DFT results

[r²SCAN + SOC] ZnGa2Te3Se [P1], holes in the valence band: highest power factor over relaxation time (with a coefficient of at least 100 microvolt per K, 300 K) = 4.7 ×10¹⁰ W/(m K² s), highest power factor over relaxation time (with a coefficient of at least 100 microvolt per K, 600 K) = 22 ×10¹⁰ W/(m K² s)